Ti$_{6}$HfBa$_{7}$O$_{21}$ (R3) was studied in r2SCAN, where its volume equals 13.2 Å³ per atom.